At the r2SCAN level, B1 zirconium(III) nitride shows an intrinsic resistivity at 300 K of 14 micro-ohm cm. Experiment gives it a resistivity of 21 μΩ cm (fcc).

According to r2SCAN, Al6CuTi (P4/mmm, No. 123) has a cell volume per atom of 15 Å³/atom.

At the HSE06 level, In4TlI4Br (Immm, No. 71) (remark: doubtful) shows an effective mass of electrons of 0.29 mₑ.

At the PBEsol level, YLi2RbCl6 (R-3, No. 148) (remark: doubtful) shows a hole eff. mass (directional harmonic avg.) of 1.446 mₑ.

According to WC, PtNiMoTa (Pmmm, No. 47) has a computed band gap of 0.0 eV.

At the GAM level, GaAlIn2As2Sb2 (Pm, No. 6) (remark: without LO-TO splitting) shows a maximum zone-center phonon frequency (no LO-TO splitting) of 300 cm^-1.

According to r2SCAN, LiIrTe2 (P-3m1) (+4.5% shear strain between [11-20] and [1-100]) has a min. optical phonon freq. at Γ (imag. as negative) of 142.6 cm^-1.

At the DSH level, InScN2 (R-3m, No. 166) (at p = 10 GPa) shows a computed E_g^dir of 4.069 eV.

At the PBEsol level, CoIrTiGe (I-4m2, No. 119) (+2% uniaxial deformation along [001]) shows a cell volume per atom of 13 Å³/atom.

At the LDA (VWN) level, Ni2ScSi2 (I4/mmm, No. 139) shows a computed band gap of 0.0 eV.

According to PET-OMAD-S (machine-learned potential), Mg2Pb2S3Se (R-3m, No. 166) (in the Pb2Cd2S3Se lattice) (remark: without LO-TO splitting) has a maximum zone-center phonon frequency (no LO-TO splitting) of 304 cm^-1.

According to r2SCAN, CsCl-type KH (Pm-3m) (-1.2% biaxial strain in the (001) plane) has a theoretical density of 1.792 g cm⁻³, an avg. NN distance r_NN of 2.890 Å, a distance from hydrogen to the closest atom in its first coordination shell of 2.890 Å, a longest H–X distance (X = first-shell neighbor) of 2.890 Å and a strain perpendicular to the (001) plane of -0.141 %. When unstrained KH (Fm-3m) is measured, the density is 1.42 g/cm³.

At the mBEEF level, Be2TeS (P2/m, No. 10) shows an effective mass of electrons of 0.49 mₑ.

At the r2SCAN+rVV10 level, WPtS2Se2 (C2/m) shows a cell volume per atom of 21 Å³/atom.

At the HSE06+D3 level, Sb2S2Se (R-3m, No. 166) (at p = 3 GPa) shows a cell parameter a of 3.862 Å, a unit-cell parameter c of 27.21 Å, a theoretical density of 5.479 g cm⁻³, an avg. NN distance r_NN of 2.690 Å, a distance from sulfur to the closest atom in its first coordination shell of 2.632 Å and a longest S–X distance (X = first-shell neighbor) of 2.632 Å.

At the PBEsol level, In3Zn3Co3Zr2Hf (Imm2, No. 44) (+1.5% (001) biaxial strain) (remark: without LO-TO splitting) shows a maximum zone-center phonon frequency (no LO-TO splitting) of 232 cm^-1.

At the r2SCAN+D3(BJ) level, ZnN6 (P2_1/c, No. 14) (-0.75% uniaxial deformation along [010]) shows a cell volume per atom of 13 Å³/atom.

According to TM, Al2AsSb (P3m1) has a hole eff. mass (directional harmonic avg.) of 0.269 mₑ.

According to M05-2X, BaB2SiTe6 (P1, No. 1) (in the BaB2SiSe6 lattice) has a computed band gap of 3.4 eV.

According to HSE12s, ThSiSe (I4/mmm, No. 139) ([110], [001] shear strain component = +3%) has a near-Fermi-level density of states (DOS, window half-width ≈ 0.2 eV) of 0.082 states/eV per atom, a strain energy per atom of 4.210 meV/atom and a shear stress τ of 1.926 GPa.

According to PBEsol, cadmium selenogallate (P-42m, No. 111) has a theoretical density of 5.326 g cm⁻³, an avg. NN distance r_NN of 2.461 Å, a cell parameter a of 5.477 Å, a unit-cell parameter c of 5.901 Å and a ⟨d⟩ from the Cd site to its 4 NNs of 2.613 Å. Measurements on CdGa2Se4 (defect chalcopyrite, I-4) find a density of 5.32 g/cm³.

At the LDA level, calcium indium oxide (Fd-3m, No. 227) shows a computed band gap of 2.0 eV. Experimentally, CaIn2O4 (Pnma) has a band gap of 3.2 eV (powder, approximate, RuO2-loaded photocatalyst).

According to r2SCAN, Zn4Cd2Se4STe (P1, No. 1) (in the Mg2Zn4Se4STe lattice) has an avg. NN distance r_NN of 2.434 Å and a ⟨d⟩ from the Cd site to its 4 NNs of 2.617 Å.

According to PBEsol, GaBNP (Pmc2_1, No. 26) has an aggregate shear-wave velocity V_S of 4.820 km s⁻¹ and a Debye temperature from elastic constants of 701.0 K.

At the vdW-DF2 level, CoSrSi6 (P4/mmm, No. 123) shows a cell volume per atom of 18 Å³/atom.

At the PBEsol level, Nb2Cr3Mo (R-3m) (+1% biaxial strain in the (0001) plane) shows a min. optical phonon freq. at Γ (imag. as negative) of 158.7 cm^-1.

According to PBEsol, ZnPdSb2 (P-3m1, No. 164) has a heat of formation of -0.3 eV per atom.

At the rVV10 level, Hf2PSe2 (R-3m, No. 166) shows an elastic constant C33 of 62.29 GPa, an elastic constant C44 of 16.61 GPa and a Poisson's ratio (Hill) of 0.251.

At the HSE06 level, ZnCdCs2P2 (P-6m2, No. 187) shows a heat of formation of -0.4 eV per atom.

At the r2SCAN level, LaInSe3 (P21/m) shows a min. optical phonon freq. at Γ (imag. as negative) of 37.84 cm^-1, an average ε_∞ of 7.522 and a n_avg (long-wavelength limit, mean over directions) of 2.743.

At the r2SCAN level, AlCu2Rh (P4mm, No. 99) shows a theoretical density of 8.507 g cm⁻³, an avg. NN distance r_NN of 2.479 Å, a cell parameter a of 3.010 Å, a unit-cell parameter c of 5.539 Å and a ⟨d⟩ from the Rh site to its 12 NNs of 2.674 Å.

At the PBEsol level, VTl3SeS3 (R3m, No. 160) (remark: doubtful) shows an effective mass of electrons of 1.17 mₑ.